Computed values

We ran LC-ωPBE + transition-state theory with a kT/h prefactor on an unsaturated Ge bond with Ge_2Si back-bonds near the SiO2/Si0.25Ge0.75(001) interface, Si0.25Ge0.75 being strain-free (0.5 Å into the Si0.25Ge0.75 from interface 2, total charge 0, reaction: Ge• + H2O → Ge-OH + H) (remark: one path at one site in one model; the released atom ends up bonded, not free; an end point may not be fully relaxed; more than one step, with one saddle converged; not checked against measurements) and found that its log10 of the ZPE-corrected forward rate constant in s⁻¹ at 125 °C is -9.8 and its log10 of the ZPE-corrected forward rate constant in s⁻¹ at 400 °C is -0.3. When a Si dangling bond (backed by three Si, a centre of the Pb family) near the interface of SiO2 on Si0.75Ge0.25(110) with the in-plane lattice parameter of the Si0.75Ge0.25 fixed to that of Si (0.7 Å into the Si0.75Ge0.25 from interface 2, total charge -1, reaction: Si-H + H in a bond of the channel → bare Si + H2) is calculated with HISS + transition-state theory with a kT/h prefactor (remark: one path at one site in one model; the bonds that change differ from those named; a higher saddle may be missing; a lower spin state wasn't relaxed; the same calculation in HSE06 missed its lab check), the log10 of the ZPE-corrected forward rate constant in s⁻¹ at 125 °C is 0.4, the log10 of the ZPE-corrected forward rate constant in s⁻¹ at 400 °C is 5.7, the log10(k_rev/s⁻¹) with zero-point energy correction at 125 °C is -2.3 and the log10(k_rev/s⁻¹) with zero-point energy correction at 400 °C is 4.2.